β-Ga2O3 [C2/m], O self-interstitial, M_tot = 1 μ_B at q = -1, M_tot = 0 μ_B at q = -2, metastable state at q = -2 by HISS (remark: one charge is never the lowest (negative U)) => configuration coordinate displacement ΔQ for the -1/-2 transition 6.60 amu^½ Å, peak atomic displacement for the -1/-2 charge-state pair 0.83 Å
diamond cubic Si [Fd-3m], Pt on a lattice site paired with the C interstitial, M_tot = 0 μ_B at q = 0, M_tot = 1 μ_B at q = -1, metastable state at q = 0 by HISS (remark: the same atoms are lower as another defect) => configuration coordinate displacement ΔQ for the 0/-1 transition 3.82 amu^½ Å, peak atomic displacement for the 0/-1 charge-state pair 0.25 Å